Computed values

RPBE on rescaled rev-vdW-DF2 geometries gives the N-terminated (10$\bar{1}$1) surface of epsilon-phase TaN containing one As-on-Ta point defect at a depth of 0.9 Å (As moves off-site on relaxation) (remark: the same calculation in rev-vdW-DF2 missed its lab check on pure metals; metastable, as a structure with a displaced host atom lies lower) a substitution energy (As taken from gaseous AsH3 minus 3/2 H2, Ta returned to solid Ta) of 1.75 eV and a segregation energy (from the like site 3.3 Å deep, negative if this site is favored) of -2.18 eV. BEEF-vdW on rescaled rev-vdW-DF2 geometries predicts that one C atom filling a single Al vacancy in the top atomic layer of the Al-terminated (100) facet of NiAl (C moves off-site on relaxation) (remark: the same calculation in rev-vdW-DF2 missed its lab check on pure metals; the clean slab may be magnetic) has a substitution energy (C taken from gaseous CH4 minus 2 H2, Al returned to solid Al) of 2.64 eV. BEEF-vdW on rescaled rev-vdW-DF2 geometries gives a single Sc_Ru defect on a site 2.3 Å under the stepped (10$\bar{1}$5) surface of Ru (remark: the same calculation in rev-vdW-DF2 missed its lab check on pure metals) a substitution energy (Sc taken from solid Sc, Ru returned to solid Ru) of -0.82 eV and a segregation energy (from the like site 3.9 Å deep, negative if this site is favored) of -0.22 eV. r2SCAN+rVV10 on rescaled rev-vdW-DF2 geometries gives H in place of one Rh atom 2.3 Å below the Al/Rh-terminated RhAl(110) surface (H sits at the side of the vacancy, whose formation is included) (remark: the same calculation in rev-vdW-DF2 missed its lab check on pure metals) a substitution energy (H taken from gaseous ½ H2, Rh returned to solid Rh) of 2.49 eV and a segregation energy (from the like site 4.3 Å deep, negative if this site is favored) of -0.40 eV. BEEF-vdW on rescaled rev-vdW-DF2 geometries gives a single Zr_Si defect in the first atomic layer of Ni/Si-terminated NiSi(010) (indexed with b < a < c) (remark: the same calculation in rev-vdW-DF2 missed its lab check on pure metals) a substitution energy (Zr taken from solid Zr, Si returned to solid Si) of -0.36 eV and a segregation energy (from the like site 5.0 Å deep, negative if this site is favored) of -1.26 eV. RPBE on rescaled rev-vdW-DF2 geometries predicts that a single Nb-for-N substitution in the top atomic plane of a TiN(100) slab (Nb moves off-site on relaxation) (remark: the same calculation in rev-vdW-DF2 missed its lab check on pure metals) has a substitution energy (Nb taken from solid Nb, N returned to gaseous NH3 minus 3/2 H2) of 4.70 eV and a segregation energy (from the like site 4.3 Å deep, negative if this site is favored) of -5.14 eV. rev-vdW-DF2 predicts that Pd replacing one Si atom at a depth of 3.5 Å in Ni-terminated δ-Ni$_{2}$Si(100) (indexed with b < a < c) (remark: this method missed its lab check on pure metals; the clean slab may be magnetic) has a substitution energy (Pd taken from solid Pd, Si returned to solid Si) of 2.18 eV. RPBE on r2SCAN geometries predicts that Na at an Zr site in a-Ni$_{50}$Zr$_{50}$ (mean of the per-site values) (remark: not checked against measurements; a learned potential made the glass; only 2 sites gave a value) has a substitution energy (against bulk Na and bulk Zr) of 1.90 eV. RPBE on rescaled rev-vdW-DF2 geometries predicts that Rh in place of one Mo atom 1.7 Å below the Si-terminated hexagonal MoSi2(10-11) surface (remark: the same calculation in rev-vdW-DF2 missed its lab check on pure metals) has a substitution energy (Rh taken from solid Rh, Mo returned to solid Mo) of -0.14 eV and a segregation energy (from the like site 4.6 Å deep, negative if this site is favored) of -0.47 eV. r²SCAN gives Sb at an Ta site in a-TaB$_{2}$ (mean of the per-site values) (remark: not checked against measurements; a learned potential made the glass) a substitution energy (against bulk Sb and bulk Ta) of 5.49 eV. RPBE on r2SCAN geometries gives Be at an Ru site in a-Ru$_{72}$B$_{28}$ (mean of the per-site values) (remark: not checked against measurements; a learned potential made the glass) a substitution energy (against bulk Be and bulk Ru) of -0.58 eV. rev-vdW-DF2 gives H in place of one Ni atom 2.0 Å below the ferromagnetic Ni(111) surface (H sits at the side of the vacancy, whose formation is included) (remark: this method missed its lab check on pure metals) a substitution energy (H taken from gaseous ½ H2, Ni returned to ferromagnetic solid Ni) of 1.19 eV and a segregation energy (from the like site 4.0 Å deep, negative if this site is favored) of -0.21 eV. PBEsol on r2SCAN geometries predicts that Zn at an Ni site in a-Ni$_{50}$Zr$_{50}$ (mean of the per-site values) (remark: not checked against measurements; a learned potential made the glass; only 2 sites gave a value) has a substitution energy (against bulk Zn and bulk Ni) of 0.69 eV. RPBE on r2SCAN geometries gives Nb at an Ta site in a-Ni$_{50}$Ta$_{50}$ (mean of the per-site values) (remark: not checked against measurements; a learned potential made the glass; only 2 sites gave a value) a substitution energy (against bulk Nb and bulk Ta) of 0.02 eV. PBEsol on r2SCAN geometries gives W-site V in amorphous Ta$_{40}$W$_{35}$Si$_{25}$ (mean of the per-site values) (remark: not checked against measurements; a learned potential made the glass; only 2 sites gave a value) a substitution energy (against bulk V and bulk W) of -0.46 eV. r2SCAN+rVV10 on rescaled rev-vdW-DF2 geometries predicts that a single H_Rh defect on a site 4.5 Å under the stepped (211) surface of Rh (including vacancy formation, with H sitting at the side of the vacancy) (remark: the same calculation in rev-vdW-DF2 missed its lab check on pure metals; the slab may have a lower magnetic state) has a substitution energy (H taken from gaseous ½ H2, Rh returned to solid Rh) of 1.78 eV. rev-vdW-DF2 predicts that a single Sb-for-Ti substitution 5.1 Å under the mixed Si–Ti termination of Ti$_{5}$Si$_{3}$(0001) (remark: this method missed its lab check on pure metals) has a substitution energy (Sb taken from gaseous SbH3 minus 3/2 H2, Ti returned to solid Ti) of 1.06 eV. BEEF-vdW on rescaled rev-vdW-DF2 geometries gives zirconium incorporated at one Si lattice site 0.5 Å beneath the Si-terminated (112) surface of WSi$_{2}$ (tetragonal) (Zr moves off-site on relaxation) (remark: the same calculation in rev-vdW-DF2 missed its lab check on pure metals) a substitution energy (Zr taken from solid Zr, Si returned to solid Si) of -0.28 eV and a segregation energy (from the like site 4.4 Å deep, negative if this site is favored) of -1.74 eV. BEEF-vdW on rescaled rev-vdW-DF2 geometries predicts that Zr in place of one Si atom 4.4 Å below the Co/Si-terminated CoSi(100) surface (remark: the same calculation in rev-vdW-DF2 missed its lab check on pure metals; the clean slab may be magnetic) has a substitution energy (Zr taken from solid Zr, Si returned to solid Si) of 1.40 eV. RPBE on r2SCAN geometries predicts that Ga at an Pd site in a-Pd$_{80}$Si$_{20}$ (mean of the per-site values) (remark: not checked against measurements; a learned potential made the glass) has a substitution energy (against bulk Ga and bulk Pd) of -0.29 eV. BEEF-vdW on rescaled rev-vdW-DF2 geometries predicts that a single Zr-for-Ti substitution 0.4 Å under the mixed Si–Ti termination of TiSi(210) (setting with a > c > b) (remark: the same calculation in rev-vdW-DF2 missed its lab check on pure metals) has a substitution energy (Zr taken from solid Zr, Ti returned to solid Ti) of -0.11 eV and a segregation energy (from the like site 5.1 Å deep, negative if this site is favored) of -0.08 eV. BEEF-vdW on rescaled rev-vdW-DF2 geometries gives Pd substituting for one Si atom at a depth of 5.4 Å in Sc-terminated ScSi(010) (axis convention c < a < b) (remark: the same calculation in rev-vdW-DF2 missed its lab check on pure metals; run without spin, though it may be magnetic) a substitution energy (Pd taken from solid Pd, Si returned to solid Si) of 0.60 eV.